Compound  Space group  Case  Theory  Remark  Result
V_As near the HfO₂/GaAs(110) interface  -  depth 7.1 Å into GaAs from interface 1 (top GaAs(110)/HfO₂ interface), bonded to 4 Ga  TASK  one site in one model; a metastable level in HSE06; the defect moves or rebonds away from this site; the same calculation in HSE06 missed its lab check  -1/-2 CTL relative to the GaAs VBM 1.12 eV; -2/-3 CTL relative to the GaAs VBM 0.57 eV
bare (100)-oriented copper surface  -  ordered monolayer of the alcohol C18H38O (R-OH → RO* + ½ H2, R = octadecyl), 4.51 molecules/nm², 2 per cell  rev-vdW-DF2  this kind of calculation missed its lab check; such changes were mostly too negative  WF shift vs. uncoated substrate -1.52 eV
S in place of one Si atom 0.3 Å below the Si-terminated C49-TiSi2(021) surface  -  axes a < c < b, S relaxes off the site  r2SCAN+rVV10 on rescaled rev-vdW-DF2 geometries  the same calculation in rev-vdW-DF2 missed its lab check on pure metals; the real surface would probably be partly covered by its own adatoms  S_Si defect formation energy with chemical potentials from gas-phase H₂S minus H₂ for S and the elemental solid for Si -1.66 eV; energy change on moving the impurity to this site from an equivalent site 5.1 Å below the surface -2.19 eV
amorphous HfO₂ surface with OH at an areal density of 6.7 nm⁻²  -  In atom (bonded to 3 Cl, and to 2 O of the surface) of intact adsorbed InCl3, 0.84 nm⁻² coverage  HSE06 ΔSCF on r2SCAN+rVV10 geometries  not checked against measurements; one small patch, and a learned potential made the glass  In 3d5/2 chemical shift referenced to the indium atom bonded to 3 Cl in the free InCl₃ molecule -3.12 eV
SiH₂Cl₂ adsorbed on clean tetragonal W₂N(001) (β-Mo₂N type)  -  adsorbed without dissociation, 0.68/nm²  r2SCAN+rVV10  this method missed its lab check; the surface is metastable, as it has a lower form; at best metastable, as a reacted form is lower in r2SCAN+rVV10  adsorption energy, negative when adsorption is favourable -1.04 eV
luzonite Ga₀.₇₅Al₀.₂₅As  -  Pb-for-Al substitution (Pb_Al), chemically ordered alloy, elemental reservoirs (Δμ_i = 0 for all species)  DFT-HSE06  not checked against measurements  formation energy for E_F in the middle of the band gap 2.09 eV; energetically most favorable charge state, Fermi level halfway between VBM and CBM 1 e; ΔE_f(q = +1) with the Fermi energy at the VBM 1.25 eV; ΔE_f(q = 0) with the Fermi energy at the VBM 2.71 eV
cubic Sc2O3  Ia-3  Zr on Sc's site next to interstitial H, charge 0, C1 symmetry, local vibrational mode: the 2nd highest of 3  DFT-r2SCAN  -  mode kinetic energy fraction on the defect H 0.97; angular deviation from ⟨110⟩ of the motion of the hydrogen atom in the defect 11 °
ferroelectric orthorhombic (Pca2_1) ZrO₂ with 1.56% uncompensated oxygen vacancies (per O site)  -  (111) film, 0% biaxial strain, Zr₃₂O₆₃ supercell, uniform switching with polar and spacer layers exchanging roles  r2SCAN+rVV10  -  mean displacement of the anion sublattice relative to the cation sublattice 0.582 Å; anion effective charge Z_eff averaged over its displacement -2.00 e
m-HfO₂(001)/a-SiO₂ heterostructure  -  O vacancy (charge 0; 3.4 Å into the monoclinic HfO2 from the interface; nearest its centre are Hf at 1.9 Å, Hf at 2.0 Å and Hf at 2.1 Å) in a stack  PBEsol on HSE06 geometries  atoms' shifts narrowly missed their lab check; one small model of the interface  defect-induced initial-state ΔE_B(Hf 4f) for one atom at a distance of 1.9 Å from the defect center 0.07 eV; defect-induced initial-state ΔE_B(Hf 4f) for one atom at a distance of 2.0 Å from the defect center 0.02 eV; defect-induced initial-state ΔE_B(Hf 4f) for one atom at a distance of 2.1 Å from the defect center -0.32 eV; mean defect-induced chemical shift of the oxygen 1s binding energy (initial state, 2 atoms at 2.5 Å from the defect centre) 0.16 eV; defect-induced initial-state ΔE_B(O 1s) for one atom at a distance of 2.6 Å from the defect center 0.15 eV; defect-induced initial-state ΔE_B(O 1s) for one atom at a distance of 2.7 Å from the defect center 0.09 eV
amorphous InGaZnO_x (In/Ga/Zn molar ratio 1/4/1)  -  In atom (bonded to 5 O; 3.34 Å from the defect) at an O vacancy holding one H (charge -1; as H on metal; the missing O was bonded to 3 Ga; nearest metals Ga at 1.6 Å, Ga at 1.7 Å, Ga at 2.1 Å, Ga at 3.4 Å and Ga at 3.5 Å)  DFT-r2SCAN  not checked against measurements; a learned potential made the glass; metals trap two of the electrons, and in HSE06 such forms are almost never as stable as charge +1; without the cell's charged background, about 0.2 eV higher per unit of positive charge; with the core hole its sign may differ  In 1s BE shift (initial state only) vs. mean In BE of the defect-free film -0.12 eV; In 1s binding energy shift in the initial-state approximation, relative to the same atom without the defect 0.03 eV
hydroxylated α-Al₂O₃(0001) surface with 5.1 terminal and 5.1 bridging OH groups per nm²  -  band of the bend of OH bonded to Al (one mode per cell), cell area 1.4 nm²  r2SCAN+rVV10  not checked against measurements  surface-normal component of the infrared intensity per cell 490 km/mol
clean TiN(100) surface  -  surface Ti atom (bonded to 5 N, and to Cl of the adsorbate; level with the adsorbate-free surface's top heavy atom; one of 5 alike) beside the adsorbed product of the step WCl5 → WCl4* + Cl*, 0.86 nm⁻² coverage  PBEsol ΔSCF on r2SCAN+rVV10 geometries  its lab check passed, but had no case like this; may be in another magnetic state; the product may have lower forms  binding energy offset of the titanium 2p3/2 photoemission peak from the substrate's own peak 0.18 eV
gaseous SiBrI2  -  name: bromodiiodosilyl radical  binary-encounter-Bethe (BEB) theory on G0W0 levels//ωB97X-D3(BJ)  this method missed its lab check  peak electron-impact total ionization cross section (TICS) 18.8 Å²
atomic H on mixed-terminated (Ni/Si) NiSi(111) precovered with 5.2 CH₃ species per nm²  -  surface cell area 1.16 nm²  rev-vdW-DF2  -  Bader charge on the adsorbate (net) -0.47 e; work function change upon adsorption, ΔΦ -0.02 eV; harmonic ν_max of the adsorbate 1408 cm^-1
bare (111)-oriented nickel surface  -  ordered monolayer of the phosphonic acid C7H9O3P (R-PO(OH)2 → RPO3H* + ½ H2, R = benzyl), 3.85 molecules/nm², 2 per cell  rev-vdW-DF2  this kind of calculation missed its lab check; such changes were mostly too negative  WF shift vs. uncoated substrate -1.81 eV
indium monophosphide  -  defect pair of a Sn-for-In substitution and an O-for-P substitution (Sn_In–O_P), charge 0, C3v symmetry, local vibrational mode: the highest of 2, 2-fold degenerate  HSE06 at r2SCAN's lattice  -  ω_harm (64-site cell, 1 k-point) 420 cm^-1
RuCp2 adsorbed on bare β-Mo2N(001)  -  adsorbed without dissociation, 0.69/nm²  r2SCAN+rVV10  partly dissociated, with a bond stretched by over 18%; the surface is metastable, as it has a lower form  surface deformation energy 1.14 eV; molecular deformation energy on adsorption 9.00 eV
adsorbate-free β-Si₃N₄(0001)  -  C atom (bonded to 3 H and N; one of 8 alike) of intact adsorbed Zr(NMe2)4, 0.67 nm⁻² coverage  PBEsol ΔSCF on r2SCAN+rVV10 geometries  its lab check passed, but had no case like this; the surface is metastable, as it has a lower form; partly dissociated, with a bond stretched by over 18%  C 1s core-level binding energy (CLBE, from the surface's pre-adsorption vacuum level, aligned to one measured peak) 291.27 eV
cubic ordered AlSb0.125As0.875  No. 216  bismuth substituting for aluminum, ordered alloy, 16e, As×4 at 2.48 Å on average  DFT-r2SCAN  -  Q_Bader(Bi), q = +2 0.62 e; Q_Bader(Bi), q = +1 0.67 e; Q_Bader(Bi), q = 0 0.71 e
CH₃NCH* → CH₃N* + CH* on the Al/Cu-terminated θ-CuAl₂(101) surface  -  -  harmonic transition-state theory on RPBE//rev-vdW-DF2  a lower path, on which other bonds change too, may exist  log10(k_f/s⁻¹) at 200 °C -4.4; log10(k_f/s⁻¹) at 300 °C -1.4; log10(k_f/s⁻¹) at 400 °C 0.8
amorphous Ta₂O₅ surface with OH at an areal density of 4.7 nm⁻²  -  C atom (in C8H19N2Ta; bonded to 3 H and C; one of 5 alike) of the adsorbed product of the step O-H* + O-Ta(NtBu)(NEt2)2* → (O)2Ta(NtBu)(NEt2)* + HNEt2 (earlier: Ta(NtBu)(NEt2)3 binds at O-H and loses NEt2 as HNEt2), 0.79 nm⁻² coverage  r2SCAN on r2SCAN+rVV10 geometries  one small patch, and a learned potential made the glass; the surface is metastable, as it has a lower form; the product may have lower forms  Bader atomic charge q(C) in the electronic ground state 0.05 e; Bader charge on core-ionised C, counting the hole's positive charge -1.09 e; extra electrons in the adsorbate's Bader volumes with the core hole relative to the ground state (overestimate of charge transfer) 0.11; CLS_max − CLS_min for C 1s over like atoms (initial state) 0.29 eV
(101) face of α-cristobalite SiO₂ carrying 4.9 Si-CH₃ per nm²  -  etch step (*O)3Si(CH3) + HF(g) + HF(g) → (*O)2SiF(CH3) + *OH + HF(g) (HF breaking the Si-O back bond, with a second HF as the proton's relay), 1.63 nm² surface cell  HSE06-D3(BJ)//r2SCAN+rVV10 with a ωB97M-V cluster correction  not checked against measurements; a better way to the gas may need less  desorption energy of the gas-phase product 0.18 eV
germanium  Fd3̄m  Pd on Ge's site at the 90° Shockley partial, Burgers vector 1/6⟨112⟩, line along ⟨110⟩, glide plane (111), core structure: glide set, with the double-period reconstruction, one defect per 16.1 Å of line  DFT-r2SCAN  -  shortest interatomic distance to Pd at the core in charge state -2 2.36 Å; Löwdin atomic charge of Pd at the dislocation core (defect charge state -2) 0.39 e; distance of the lowest-energy site from the dislocation core centre, charge state -2 1.0 Å; excess Voronoi volume, in the undecorated dislocation core, of the lowest-energy site for defect charge -2 2.6 %
reaction ZrCp2Cl2* → Zr(cyclo[CCHCHCHCH])CpCl2* + H* on Si-terminated ZrSi2(021) (axes c < a < b)  -  -  r2SCAN+rVV10//rev-vdW-DF2  this method puts whole depositions too far uphill  ΔE_rxn (species adsorbed separately) -1.09 eV